{"compound": "InSnBSe5", "space_group": "R3m", "method": "r2SCAN+rVV10", "magnetic moment [μB/atom]": 0.0}
{"compound": "cubic ScTi3Mn4", "space_group": "Im-3m", "method": "r²SCAN", "magnetic moment [μB/atom]": 0.9}
{"compound": "Ti2Co2NiCuIn2", "space_group": "P-4m2", "method": "r²SCAN", "magnetic moment [μB/atom]": 0.3}
{"compound": "rhombohedral Cu2Ni3S4", "space_group": "R3m", "method": "r2SCAN+rVV10", "magnetic moment [μB/atom]": 0.0}
{"compound": "tetragonal Zn3Sb2As4", "space_group": "P4_32_12", "method": "r2SCAN+rVV10", "magnetic moment [μB/atom]": 0.0}
{"compound": "trigonal ZnBeWMoN4", "space_group": "P3m1", "method": "r²SCAN", "magnetic moment [μB/atom]": 0.0}
{"compound": "orthorhombic SiB2O5", "space_group": "P2_12_12_1", "method": "r²SCAN", "magnetic moment [μB/atom]": 0.0}
{"compound": "FeCoAg2", "space_group": "P4/mmm", "method": "r²SCAN", "remark": "the magnetic order is undecided", "magnetic moment [μB/atom]": 0.0}
{"compound": "Mg4Si", "space_group": "P4/nmm", "method": "r²SCAN", "magnetic moment [μB/atom]": 0.0}
{"compound": "Ga3VO6", "space_group": "R-3", "method": "r2SCAN+U", "magnetic moment [μB/atom]": 0.0}
{"compound": "CoSnSi2", "space_group": "P21/c", "method": "r²SCAN", "magnetic moment [μB/atom]": 0.0}
{"compound": "BiMnO3", "space_group": "C2/c", "measured": "saturation moment per atom = 0.72 μB (monoclinic perovskite)", "method": "HSE", "magnetic moment [μB/atom]": 0.8}
{"compound": "rhombohedral CaFe2(CO3)4", "space_group": "R-3", "method": "r2SCAN+U", "magnetic moment [μB/atom]": 0.0}
{"compound": "monoclinic MnCuZnP2", "space_group": "C2/m", "method": "r2SCAN+rVV10", "magnetic moment [μB/atom]": 0.0}
{"compound": "monoclinic WP2Se7", "space_group": "P2_1", "method": "r2SCAN+rVV10", "magnetic moment [μB/atom]": 0.0}
{"compound": "cubic Mn2NbSi", "space_group": "Fm-3m", "method": "r2SCAN+rVV10", "remark": "the magnetic order is undecided", "magnetic moment [μB/atom]": 0.2}
{"compound": "triclinic In3WO6", "space_group": "P-1", "method": "r2SCAN+U", "magnetic moment [μB/atom]": 0.0}
{"compound": "MnIrB", "space_group": "Amm2", "method": "r²SCAN", "magnetic moment [μB/atom]": 0.1}
{"compound": "tetragonal Nb5Ga3", "space_group": "I4/mcm", "method": "r²SCAN", "magnetic moment [μB/atom]": 0.0}
{"compound": "trigonal Sc2Si2N4Se", "space_group": "P-3", "method": "r2SCAN+rVV10", "magnetic moment [μB/atom]": 0.0}
{"compound": "monoclinic V2Mn3", "space_group": "C2/m", "method": "r²SCAN", "magnetic moment [μB/atom]": 0.0}
{"compound": "Ni3IrO5", "space_group": "C2/m", "method": "r2SCAN+U", "magnetic moment [μB/atom]": 0.0}
{"compound": "monoclinic MnAl2VS5", "space_group": "Pm", "method": "r²SCAN", "magnetic moment [μB/atom]": 0.0}
{"compound": "Ru2SiO6", "space_group": "Pnma", "method": "r²SCAN", "magnetic moment [μB/atom]": 0.0}
{"compound": "tetragonal TiCr2In", "space_group": "P4_2/mmc", "method": "r²SCAN", "magnetic moment [μB/atom]": 0.0}
{"compound": "tetragonal MgCdGe2P4", "space_group": "I-4", "method": "HSE", "magnetic moment [μB/atom]": 0.0}
{"compound": "monoclinic Co4PdZn5", "space_group": "P2_1", "method": "r²SCAN", "magnetic moment [μB/atom]": 0.6}
{"compound": "tetragonal Ca2SiO4", "space_group": "P4/mmm", "method": "r²SCAN", "magnetic moment [μB/atom]": 0.0}
{"compound": "monoclinic Ga2SnVO4", "space_group": "P2/c", "method": "r2SCAN+U+rVV10", "remark": "the magnetic order is undecided", "magnetic moment [μB/atom]": 0.0}
{"compound": "NiFe2O4", "space_group": "P4122", "measured": "NiFe2O4 (spinel, Fd-3m): saturation moment per atom = 0.329 μB (low temperature)", "method": "HSE", "magnetic moment [μB/atom]": 0.3}
{"compound": "monoclinic NbCo2As3", "space_group": "P2_1/c", "method": "r2SCAN+rVV10", "magnetic moment [μB/atom]": 0.0}
{"compound": "trigonal InGeSb", "space_group": "P3", "method": "r2SCAN+rVV10", "remark": "the magnetic order is undecided", "magnetic moment [μB/atom]": 0.0}